Calculated properties

According to PBEsol, Ga2SbAs (Imm2) (remark: doubtful: a label or description may not fit the structure that was computed) has an energy relative to the Cmmm order of 14.87 meV/atom.

At the r2SCAN level, SrCaCuO2F2 (Cmcm) (on the lattice of SrPbCuO2F2) shows a density of states within about 0.4 eV of the Fermi level of 0.108 states/eV per atom, a shear modulus (Hill average) of 41.48 GPa, a Young's modulus (Hill average) of 103.8 GPa, a Poisson's ratio (Hill average) of 0.251, a longitudinal speed of sound in a polycrystal of 5.449 km/s and a transverse speed of sound in a polycrystal of 3.140 km/s.

At the PET-OMat-S+D3(BJ) (machine-learned potential) level, Al2Ru (Fddd) (uniaxial strain ∥ [010]: +3.6%, transverse dimensions constant) shows an energy relative to the unstrained cell of 15.71 meV/atom and a uniaxial stress, positive in tension of 9.722 GPa.

At the MS2 level, Cs2SiH6 (Fm-3m) (under uniaxial strain of -2% in the [001] direction) shows an energy relative to the unstrained cell of 0.713 meV/atom and a uniaxial stress, positive in tension of -0.443 GPa.